monoclinic PbHgSn$_{2}$Se$_{4}$ (#12) / PET-MAD-S 1.6 (machine-learned potential) (remark: without LO-TO splitting) / ω$_{max}$(Γ): 144 cm-1
monoclinic Ag$_{2}$B$_{2}$TeS$_{2}$Se (#5) / PET-OMat-S (machine-learned potential) / ΔH$_{f}$: -0.10 eV atom⁻¹
orthorhombic Ba$_{2}$Y$_{2}$AgAuSe$_{2}$Te$_{4}$ (#38) / PBEsol / lowest zone-centre optic mode frequency (negative when imaginary): 17.74 cm-1
rhombohedral InPbSb$_{2}$ (#166) / PET-OMat-S (machine-learned potential) / compression modulus: 52 GPa
NaZnBi (P63mc) / PBEsol / volumetric mass density: 6.849 g/cc / ⟨d$_{NN}$⟩: 2.890 Å / unit cell dimension a: 4.695 Å / c-axis lattice parameter: 7.552 Å / mean Bi-site bond distance (CN = 10): 3.131 Å
tetragonal LuIrSi$_{3}$ (#107) / HSE12s / computed band gap: 0.00 eV
tetragonal Ge$_{3}$Si$_{7}$ (#119) / mTASK / hole conductivity effective mass (directional harmonic mean): 0.202 m0
TaRhPdAg (Pmmm) / HSE06 / ΔH$_{f}$: -0.19 eV atom⁻¹
rhombohedral Mo$_{2}$Si$_{3}$C$_{5}$ (#160), +1% biaxial strain in the (0001) plane / r²SCAN / lowest zone-centre optic mode frequency (negative when imaginary): 78.54 cm-1
orthorhombic CoCuAl$_{2}$ (#26) / PBEsol / ΔH$_{f}$: -0.33 eV atom⁻¹
tetragonal HfMoSn (#139), on the lattice of HfNbSn / PBEsol (remark: without LO-TO splitting) / ω$_{max}$(Γ): 214 cm-1
NiAs-type ScTe (P63/mmc), -1% biaxial strain in the (11-20) plane / r²SCAN / lowest zone-centre optic mode frequency (negative when imaginary): 121.3 cm-1
ordered CuS<sub>0.25</sub>Se<sub>0.25</sub>Te<sub>0.5</sub> (P3m1, No. 156), +3% biaxial strain in the (10-10) plane / HSE06 / average volume per atom: 21.2 A^3/atom
orthorhombic SnPtS$_{4}$ (#74) / GW (G0W0@r²SCAN) / computed band gap: 1.74 eV
monoclinic KYSe$_{2}$ (#12) / PET-OMat-S (machine-learned potential) / average volume per atom: 30.0 A^3/atom
rhombohedral LuAgSeTe (#166) / r²SCAN / average volume per atom: 26.4 A^3/atom
orthorhombic Ge$_{7}$C (#38), +1.6% biaxial strain in the (001) plane, other dimensions held / HSE06 / computed band gap: 0.00 eV
orthorhombic Ga$_{3}$As$_{2}$Sb (#36) / PBEsol / lowest zone-centre optic mode frequency (negative when imaginary): 39.14 cm-1 / mean κ$_{lat}$ (T = 300 K): 15.69 W m⁻¹ K⁻¹ / κ$_{l}$,avg (300 K, no isotope scattering): 15.91 W m⁻¹ K⁻¹
trigonal NaLiMgSe$_{2}$ (#156), on the lattice of NaLiMgS2 / LDA+SOC / computed band gap: 2.24 eV
monoclinic Cu$_{2}$Ga$_{2}$SeTe$_{3}$ (#5) / HSE06 / shortest Te–neighbor distance in the first coordination shell: 2.584 Å / longest Te bond length in the first coordination shell: 2.642 Å
BaCd2C3N6 (C2/m) / LDA / hole conductivity effective mass (directional harmonic mean): 0.901 m0
trigonal Pb$_{5}$CdS$_{5}$Se (#156), +1% uniaxial strain along [0001] / PBEsol / total energy per atom referenced to zero strain: 0.427 meV atom⁻¹ / axial stress under uniaxial loading (tensile positive): 0.549 GPa
trigonal ZrMoS$_{3}$Te (#156) / HSE06 (remark: doubtful: it includes the strain energy of another functional's geometry) / ΔH$_{f}$: -0.82 eV atom⁻¹
Ba3Sb2 (P-3m1) / PBEsol / lowest zone-centre optic mode frequency (negative when imaginary): 59.08 cm-1
cubic MgLu$_{3}$N (#221) / r²SCAN (remark: doubtful: the average over energy may be far from the value at the Fermi level itself, and can even change the other way) / density of states within about 0.2 eV of the Fermi energy: 0.908 states/eV per atom
LaAgMg3In2 (P-4m2) / HSEsol / compression modulus: 53 GPa
trigonal Ta$_{2}$V$_{4}$C$_{3}$ (#156) / r²SCAN / ΔH$_{f}$: -0.59 eV atom⁻¹
Re3FeB4 (Pm) / HSE06 / ΔH$_{f}$: -0.20 eV atom⁻¹
ZrAl3-type Pd$_{3}$In, +2% uniaxial strain along [001], other dimensions held / HSE06 / lowest zone-centre optic mode frequency (negative when imaginary): 94.19 cm-1
anti-CdI2-type Ti2O (P-3m1), +2% uniaxial strain along [1-100], other dimensions held / HSE06 / density of states within about 0.2 eV of the Fermi energy: 0.251 states/eV per atom / ⟨v$_{F}$⟩: 5.265 10⁵ m/s / total energy per atom referenced to zero strain: 5.427 meV atom⁻¹ / axial stress under uniaxial loading (tensile positive): 7.139 GPa
cubic WRh$_{3}$ (#221) / AM05 / elastic modulus C$_{44}$: 219.6 GPa / polycrystalline Poisson's ratio ν (Hill average): 0.268 / polycrystalline longitudinal sound velocity: 6.244 km s⁻¹ / speed of sound (shear waves, polycrystal): 3.514 km s⁻¹ / elastic Debye temperature θ$_{D}$: 484.1 K
rhombohedral NbCo$_{3}$Si$_{4}$ (#146) / PBEsol / density of states within about 0.2 eV of the Fermi energy: 0.828 states/eV per atom / modulus of rigidity (Hill average): 59.09 GPa / Young's modulus E in the Hill approximation: 160.8 GPa / elastic modulus C$_{11}$: 276.2 GPa / elastic modulus C$_{12}$: 135.7 GPa / elastic modulus C$_{13}$: 151.7 GPa